Calculated properties

Calculations on the vacancy left by removing one Al atom from the Al/Rh-terminated (211) surface of CsCl-type RhAl (ideal bulk-truncated surface) with DFT-r2SCAN (remark: not checked against measurements; this ideal face wouldn't be stable in equilibrium) yield an effective formation energy (stoichiometric bulk reference, 300 °C) of 1.22 eV.
With RPBE, we obtain for Si–vacancy pair on the Pd sublattice in Pd2Si (dipalladium silicide) (P-62m, no. 189) (remark: the same calculation in r2SCAN missed its lab check on diffusion in compounds; its lowest form is 2 × Pd vacancy plus Si interstitial; may not be converged with the cell's size; may depend on the cell's size; the crystal distorts easily, so it may depend on the cell) an effective defect formation energy in the stoichiometric compound at 300 °C of 2.12 eV.
With RPBE, we obtain for an adatom of silicon on the Si-terminated (011) facet of IrSi in the MnP structure (most stable bulk-truncated termination) (remark: not checked against measurements; the perfect crystal would probably distort at 0 K; the crystal distorts easily, so it may depend on the cell; may not be converged with the cell's size) an effective formation energy (stoichiometric bulk reference, 300 °C) of 0.81 eV.
Calculations on the Si adatom on Hf/Si-terminated FeB-type HfSi(110) (ideal cut) with DFT-PBEsol (remark: not checked against measurements; another, rearranged cut of this plane is lower; this ideal face wouldn't be stable in equilibrium) yield an effective formation energy (stoichiometric bulk reference, 300 °C) of -0.31 eV.
Calculations on a vacant nickel site in Ni2Al3 (P-3m1, no. 164) with DFT-r2SCAN (remark: this method missed its lab check on diffusion in compounds) yield an effective defect formation energy in the stoichiometric compound at 300 °C of 0.82 eV.
With RPBE, we obtain for Zr on Si's site paired with one Si vacancy in Zr2Si (I4/mcm) (remark: the same calculation in r2SCAN missed its lab check on diffusion in compounds) an effective defect formation energy in the stoichiometric compound at 300 °C of 5.00 eV.
With RPBE, we obtain for Ti–vacancy pair on the Si sublattice in Ti5Si3 (pentatitanium trisilicide) (P63/mcm, no. 193) (remark: the same calculation in r2SCAN missed its lab check on diffusion in compounds) an effective defect formation energy in the stoichiometric compound at 300 °C of 3.16 eV.
With RPBE, we obtain for the aluminum self-interstitial in PtAl (P213, no. 198) (remark: not checked against measurements; its lowest form is Al on Pt's site plus Pt interstitial) an effective defect formation energy in the stoichiometric compound at 300 °C of 4.19 eV and an E_bind (Al on Pt's site and Pt interstitial, energy cost of separating the pair) of 1.66 eV.
With DFT-PBEsol, we obtain for V_Ca on Ca-terminated C15-Al2Ca(111) (lowest-energy surface reconstruction found within the (1×1) cell) (remark: not checked against measurements; this form of the face wouldn't be stable in equilibrium) an effective formation energy (stoichiometric bulk reference, 300 °C) of 0.28 eV.
Calculations on the Ti adatom on Al-terminated L10 TiAl(001) (most stable bulk-truncated termination) with DFT-PBEsol (remark: not checked against measurements; its lowest form is Ti on Al's site plus Al adatom; uses lower magnetic states in which it wasn't relaxed) yield an effective formation energy (stoichiometric bulk reference, 300 °C) of 0.73 eV.
With DFT-PBEsol, we obtain for interstitial Si in Ni2Si (Pnma) (remark: not checked against measurements; its lowest form is Si on Ni's site plus Ni interstitial) an effective defect formation energy in the stoichiometric compound at 300 °C of 4.20 eV and an E_bind (Si on Ni's site and Ni interstitial, energy cost of separating the pair) of 1.45 eV.
Calculations on the Ti vacancy on Al/Ti-terminated Cmmm Al2Ti(010) (ideally cleaved at the most stable terminating plane, a shorter than b) with RPBE (remark: not checked against measurements; uses lower magnetic states in which it wasn't relaxed) yield an effective formation energy (stoichiometric bulk reference, 300 °C) of 0.31 eV.
With RPBE, we obtain for the Al vacancy on the Al-terminated (001) surface of D0_22 Al3V (most stable bulk-truncated termination) (remark: not checked against measurements; this ideal face wouldn't be stable in equilibrium) an effective formation energy (stoichiometric bulk reference, 300 °C) of -0.14 eV.
With DFT-r2SCAN, we obtain for the Co vacancy on Si-terminated fluorite CoSi2(311) (most stable bulk-truncated termination) (remark: not checked against measurements; a lower form of the defect may exist; may depend on the cell's size; this ideal face wouldn't be stable in equilibrium) an effective formation energy (stoichiometric bulk reference, 300 °C) of -0.06 eV.
Calculations on the Al vacancy on Al-terminated L12 Al3Sc(110) (most stable bulk-truncated termination) with DFT-r2SCAN (remark: not checked against measurements) yield an effective formation energy (stoichiometric bulk reference, 300 °C) of 0.41 eV.
With DFT-PBEsol, we obtain for the Ta vacancy on Si-terminated C40 TaSi2(10-12) (most stable bulk-truncated termination) (remark: not checked against measurements; uses lower magnetic states in which it wasn't relaxed; this ideal face wouldn't be stable in equilibrium) an effective formation energy (stoichiometric bulk reference, 300 °C) of 1.30 eV.
Calculations on the Al adatom on Al-terminated D023 Al3Zr(112) (most stable bulk-truncated termination) with DFT-PBEsol (remark: not checked against measurements) yield an effective formation energy (stoichiometric bulk reference, 300 °C) of 0.52 eV.
Calculations on the Si vacancy on Si-terminated MnP-type PdSi(100) (ideal cut) with DFT-PBEsol (remark: not checked against measurements; another, rearranged cut of this plane is lower; this ideal face wouldn't be stable in equilibrium) yield an effective formation energy (stoichiometric bulk reference, 300 °C) of 0.23 eV.
With DFT-PBEsol, we obtain for Al on Pt's site paired with one Pt vacancy in Pt2Al3 (P-3m1) (remark: the same calculation in r2SCAN missed its lab check on diffusion in compounds) an effective defect formation energy in the stoichiometric compound at 300 °C of 3.02 eV.
Calculations on Zr–vacancy pair on the Al sublattice in Zr4Al3 (P6/mmm, no. 191) with DFT-PBEsol (remark: the same calculation in r2SCAN missed its lab check on diffusion in compounds) yield an effective defect formation energy in the stoichiometric compound at 300 °C of 2.55 eV.
Calculations on the Ru adatom on the Al-terminated Ru2Al3(001) surface (Os2Al3 structure) (most stable bulk-truncated termination) with DFT-r2SCAN (remark: not checked against measurements; uses lower magnetic states in which it wasn't relaxed) yield an effective formation energy (stoichiometric bulk reference, 300 °C) of 2.32 eV.
With DFT-PBEsol, we obtain for Cu–Al vacancy pair in CuAl2 (copper dialuminide) (I4/mcm, no. 140) (remark: the same calculation in r2SCAN missed its lab check on diffusion in compounds) an effective defect formation energy in the stoichiometric compound at 300 °C of 2.13 eV.
Calculations on the vacancy left by removing one Si atom from the Si/Ti-terminated (101) surface of FeB-type TiSi (most stable bulk-truncated termination) with DFT-PBEsol (remark: not checked against measurements) yield an effective formation energy (stoichiometric bulk reference, 300 °C) of 0.52 eV.
With RPBE, we obtain for adsorbed atomic Lu on Al/Lu-terminated Al3Lu(111) (L1_2 structure) (ideal bulk-truncated surface) (remark: not checked against measurements; this ideal face wouldn't be stable in equilibrium) an effective formation energy (stoichiometric bulk reference, 300 °C) of 1.20 eV.